| compound | case | functional | remark | ionisation energy [eV] |
|---|---|---|---|---|
| lead chloride | atomically thin sheet | r²SCAN | - | 7.6 |
| arsenic triselenide | atomically thin sheet, ε_yy = +2.4%, other strain components zero, y in-plane and ⊥ shortest lattice vector | r²SCAN | - | 5.4 |
| GeBi2Te4 | atomically thin sheet | HSE06@PBE | - | 5.3 |
| gallium telluride | atomically thin sheet, ε_yy = +6%, other strain components zero, y in-plane and ⊥ shortest lattice vector | WC | - | 5.2 |
| vanadium(III) oxybromide | atomically thin sheet, fixed TiOBr cell | r2SCAN+rVV10 | - | 5.8 |
| tin diselenide | atomically thin sheet | HSE06 | - | 6.5 |
| SnGeBi4Te8 | atomically thin sheet, uniaxial ε = +2% along the shortest lattice translation | PBEsol | - | 5.0 |
| PTeBiSe2 | atomically thin sheet | HSE06 | doubtful | 5.1 |
| WMoS2Te2 | sheet, +3% biaxial strain in its plane | r²SCAN | - | 5.3 |
| In2Ga2SSe3 | atomically thin sheet, ε_biax = +0.75% in plane | PBE | doubtful | 5.9 |
| GeSnSSe3 | atomically thin sheet, fixed TiSnSSe3 cell | r²SCAN | doubtful | 5.7 |
| germanium selenide | atomically thin sheet | RPBE | doubtful: it relaxed to a cell whose proportions differ from the given one's by over 8% | 5.0 |
| InNbN2Br2 | sheet | HSE06 | doubtful | 6.6 |
| HfSe2 | sheet | r²SCAN | - | 5.9 |
| MnBi2S4 | atomically thin sheet | LDA | - | 5.6 |
| Pb2SSe | atomically thin sheet, ε_biax = +0.5% in plane | revPBE | - | 4.5 |
| WTe2 | sheet | PBE | - | 4.1 |
| W2MoTe2SSe3 | atomically thin sheet, ε_biax = +1.5% in plane | SCAN | doubtful | 5.2 |
| Bi2As2SeTe5 | atomically thin sheet | LDA | doubtful | 5.0 |
| Ga6Se5S | atomically thin sheet | PBE | doubtful | 5.8 |
| bismuth sulfide | atomically thin sheet | PBEsol+D3(BJ) | - | 5.8 |
| MoSTe | atomically thin sheet | rev-vdW-DF2 | doubtful | 6.0 |
| CoBrCl | atomically thin sheet, ε_biax = +1.5% in plane | PBEsol | - | 5.9 |
| tin monoxide | atomically thin sheet, ε_biax = +1.5% in plane | PBEsol | - | 5.3 |
| ScSbSeTe2 | atomically thin sheet | optB88-vdW | doubtful | 5.7 |
| V2O5 | sheet, -1.5% uniaxial strain along a shortest lattice vector | HSE06 | - | 9.9 |
| WSSe | atomically thin sheet, ε_biax = +2% in plane | PBE | doubtful | 5.7 |
| TiS2 | sheet, on the lattice of SnS2 | PBE | - | 6.4 |
| molybdenum diselenide | atomically thin sheet | PBE | - | 5.3 |
| MnBiSbS4 | atomically thin sheet | PBEsol | - | 5.4 |
| Sb2Ge3O9 | atomically thin sheet | LDA | - | 6.6 |
| AlIn4GaTe3Se3 | sheet, -1.5% biaxial strain in its plane | PBEsol | doubtful | 5.5 |